Calculated properties

Formula; Symmetry; System; Theory; Result
2H-stannic sulfide; P-3m1, trigonal; +0.8% [11-20] uniaxial strain; r2SCAN+D3(BJ); mean transverse normal strain -0.207 %
MgCs2I2Cl2; I4/mmm, tetragonal; -1.5% [100] uniaxial strain; HSE06; atomic volume 37.9 Å^3/atom
WN; Pm-3m; +2% biaxial strain in the (001) plane, other dimensions held; r²SCAN; "D(E) averaged from about 0.2 eV below to about 0.2 eV above E_F 0.272 states/eV per atom; Drude ħω_p (rms average over x, y and z) 5.312 eV; in-plane Drude plasma frequency 5.334 eV; Drude plasma energy ħω_p along the c axis 5.267 eV; ρ_0λ averaged over transport directions 12.17 10⁻¹⁶ Ω m²; (ρλ)_ab 12.13 10⁻¹⁶ Ω m²"
ordered ZrS1.5Se0.5; Pm, monoclinic; -; r2SCAN+D3(BJ); theoretical lowest direct bandgap 0.678 eV